rhombohedral Ni$_{3}$CuS$_{8}$ (R$\bar{3}$) was studied in mBEEF, where its N(E) within ~0.4 eV of E$_{F}$ equals 0.625 states/eV per atom. Within r2SCAN+SOC, Na substituting for Ca (16-fold site) in Ca3PdZn8 (C2/m) (1 in 9) (remark: doubtful: it includes the strain energy of another functional's geometry) is found to have a substitution energy of 0.8 eV. The neutral point defect $\mathrm{Ru_{La}}$ (17-fold site) in monoclinic La$_{3}$Ru$_{2}$Zn$_{9}$ (C2/m) (28 atoms/cell) was studied in r2SCAN+rVV10, where its N(E) within ~0.4 eV of E$_{F}$ equals 0.551 states/eV per atom. Within GGA-PBEsol, the (100) face of tetragonal barium thioaluminate (P4/nbm) (film thickness 7.7 Å) is found to have an ionization energy of 6.3 eV. Within GGA-PBEsol, Bi substituting for Sn (site 2 of 2) in CaSn4Se5 (Immm) (1 in 12) (remark: doubtful: the k-points may have missed a band edge, or a crossing of bands) is found to have a calculated largest gap near E$_{F}$ of 0.215 eV. TiCo5 (Cmmm) was studied in MACE-MPA-0 (machine-learned potential), where its lowest optical phonon frequency at Γ (imaginary shown as negative) equals 133.9 cm-1. The (110) face of tetragonal CoPtNi$_{3}$ (I4mm) (film thickness 7.3 Å) was studied in HSE, where its net spin moment equals 1.0 μB per atom. Within HSE, the (010) surface of ZnGePAs (Cc) (3.9 Å film) is found to have a calculated bandgap of 1.8 eV. The (110) face of half-Heusler TaCoSn (film thickness 8.3 Å) was studied in HSE, where its calculated lowest direct band-gap energy E$_{dir}$ equals 0.379 eV. Within r²SCAN, the (100) face of orthorhombic Mg$_{2}$Cd$_{3}$STe$_{4}$ (Imm2) (film thickness 4.5 Å) is found to have an E$_{surf}$ of 0.3 J m-2. The (010) face of monoclinic Nb$_{2}$NiAs (P2$_{1}$/m) (film thickness 7.2 Å) was studied in BEEF-vdW (remark: doubtful: it includes the strain energy of another functional's geometry), where its E$_{surf}$ equals 2.2 J m-2. monoclinic Ga$_{3}$AlP$_{2}$Sb$_{2}$ (Pm) was studied in HSE, where its cell volume per atom equals 24 Å3/atom.